{"formula": "(101) surface of α-cristobalite SiO2 with a single-silanol density of 4.9 nm⁻²", "case": "surface O atom (bonded to Si, and to Mo of the adsorbate; 0.5 Å below the adsorbate-free surface's top heavy atom) beside the adsorbed product of the step O-Mo(NtBu)2(NMe2)* + H2O → O-Mo(NtBu)2(OH)* + HNMe2 (earlier: Mo(NtBu)2(NMe2)2 binds at O-H and loses NMe2 as HNMe2), areal coverage of 0.61 per square nanometer", "xc": "r2SCAN+rVV10", "remark": "the product may have lower forms", "r(O-Si) [Å]": 1.61, "O–Mo bond length to the adsorbate [Å]": 1.91}